Computed values

* Bi4AsTe4Cl (C2/m, No. 12), under biaxial strain of -2% in the (100) plane: PET-MAD-S 1.6+D3(BJ) (machine-learned potential) elastic strain energy 5.012 meV/atom, mean in-plane normal stress in the tension-positive convention -1.246 GPa